Si<sub>0.5</sub>Ge<sub>0.5</sub>(100)-2×1 with 1 ML of H (one on every dimer atom), surface Si atom (bonded to H, Si and Ge, and to C of the adsorbate; level with the adsorbate-free surface's top heavy atom) beside intact adsorbed CH2, areal coverage of 0.82 per square nanometer | r2SCAN ΔSCF on r2SCAN+rVV10 geometries (remark: one random arrangement of the alloy; partly dissociated, with a bond stretched by over 18%; at best metastable, as a reacted form is lower; a bond of the surface opens) | initial-state part of the Si 2p3/2 shift (relative to the substrate's own line) -0.05 eV | final-state (screening) part of the Si 2p3/2 shift (relative to the substrate's own line) 0.48 eV
Zn2SnO4 (P4122) with Si on 12.5% of the Zn sites (3.1×10²¹ cm⁻³), periodic array of neutral dopants, site beside 4 O, at the undoped r2SCAN lattice, site symmetry 1, no spin-orbit coupling | LAK on r2SCAN geometries (remark: not checked against measurements; the host is distorted throughout the cell; the valence band edge is ill-defined) | shift on doping of the lowest level into which the valence band edge splits -0.498 eV | spectral weight of the lowest level into which the valence band edge splits 10 % | shift on doping of the second-lowest level into which the valence band edge splits 0.007 eV | spectral weight of the second-lowest level into which the valence band edge splits 18 % | shift on doping of the third-lowest level into which the valence band edge splits 0.156 eV | spectral weight of the third-lowest level into which the valence band edge splits 28 %
Ta at the Σ13 (320)[001] STGB in fcc Cu, one segregated atom for every 0.69 nm² of boundary | DFT-PBEsol (remark: only its sign in r2SCAN was checked against measurements) | Rice-Wang change in the work of separation per solute atom (negative if embrittling) (solute left where the cleavage finds it) 1.58 eV
a 4-atom Sb cluster on monolayer 1T-PtSe2, unreacted with the surface | DFT-PBEsol (remark: the same calculation in r2SCAN+rVV10 missed its lab check) | energy of the heaped or upright form less the flat-lying form -1.35 eV
4H-SiC (P63mc), Si on C's site next to a vacancy of C, on the hexagonal site of C and the quasi-cubic site of C, net spin 0 μB at charge 0 and 1 μB at charge -1 | DFT-HSE06 (remark: such values missed their lab check) | relaxation energy (charge 0, from the geometry of charge -1) 0.53 eV | Huang Rhys factor (charge 0, from the geometry of charge -1) 12 | effective phonon energy (charge 0, along the 0/-1 configuration coordinate) 39 meV | relaxation energy (charge -1, from the geometry of charge 0) 0.50 eV | Huang Rhys factor (charge -1, from the geometry of charge 0) 12 | effective phonon energy (charge -1, along the 0/-1 configuration coordinate) 38 meV
the reaction Al(CH3)3* → Al(CH3)2* + CH3* on Al-terminated γ-TiAl(110) precovered with 3.7 CH3CH(CH3)O per nm², 1.37 nm² cell | rev-vdW-DF2 (remark: this method missed its lab check on clean surfaces' barriers; the layer rearranges into a higher form than its reference, and a lower one may exist; the search may have missed a lower arrangement of the layer; the barrier may be far too high, as the top wasn't joined to the reactant; no saddle, as the path falls straight to the products) | energy of the proposed path's top above the separately adsorbed products 1.47 eV | energy of the proposed path's top relative to the gas-phase reactant 0.16 eV
SiO<sub>2</sub>(101) (α-cristobalite, 4.9 single silanols/nm²), band of the antisymmetric Hf-Cl stretch of Cl bonded to Hf (mixed with the torsion of OH bonded to Si; one mode per cell) at the reacting site before the step O-HfCl3* + H2 → O-HfHCl2* + HCl (earlier: HfCl4 binds at O-H and loses Cl as HCl), 1.6 nm² per periodic cell | HSE06-D3(BJ) (remark: such values missed their lab check in r2SCAN+rVV10; less sure, as it couples to atoms that were held) | harmonic wavenumber 364 cm-1
W(110), with half a layer of O in threefold hollows (2×1), band of the Hf-O stretch of O bonded to Hf and two W (mixed with the W-O stretch of O bonded to Hf and two W; one mode per cell) at the reacting site after the step HfCl4 → HfCl3* + Cl*, 1.1 nm² cell | rev-vdW-DF2 (remark: such values missed their lab check in r2SCAN+rVV10; the product may have lower forms) | harmonic wavenumber 636 cm-1
SnS<sub>2</sub>-supported SnSSe layer (Se-Sn-S bottom to top) under the AbC AcB → AbC BaC sliding transition, stacking order: bottom → top, anions: uppercase, in-plane lattices: strained to match | HSE06-D3(BJ) on r2SCAN+rVV10 geometries (remark: not checked against measurements) | change in the electrostatic potential step (vacuum above minus below) -12.4 mV | switchable 2D polarization (half the magnitude of the change in the vertical dipole per area) 0.055 pC/m
InGaZnO<sub>4</sub> (amorphous, clean surface), etch step (*Br)(*OH)GaBr2 → the surface without it + GaBr3(g) (GaBr3 leaving; once the site has reacted with 3 HBr), reacting Ga: initial d(Ga-O) = 1.93 Å, d(Ga-Br) = 2.28, 2.28, 2.39 Å, 1.93 Å bond broken, 1.16 nm² supercell | r2SCAN+rVV10 (remark: one patch of a glass that a learned potential made) | highest occupied level of the slab (before the step, relative to vacuum) -7.10 eV | lowest unoccupied level of the slab (before the step, relative to vacuum) -5.19 eV | highest occupied level of the slab (after the step, with any gaseous product gone, relative to vacuum) -7.08 eV | lowest unoccupied level of the slab (after the step, with any gaseous product gone, relative to vacuum) -5.23 eV
the 180° domain wall on (11-20) in wurtzite Al0.667Mg0.167Zr0.167N, the armchair inversion boundary, one random arrangement of 240 sites | r2SCAN+rVV10 | mean bond length of Al (inside a domain) 1.910 Å | mean bond length of Mg (inside a domain) 2.062 Å | mean bond length of Zr (inside a domain) 2.064 Å | mean bond length of Al (at the wall) 1.905 Å | mean bond length of Mg (at the wall) 2.058 Å | mean bond length of Zr (at the wall) 2.069 Å
Mo(CH3NCH2)(N(CH3)2) adsorbed on Mo/Si-terminated tetragonal MoSi2(110) | r2SCAN+rVV10//rev-vdW-DF2 (remark: the same calculation in rev-vdW-DF2 missed its lab check) | formation energy (against Mo(s), CH4(g), NH3(g) and H2(g)) 3.21 eV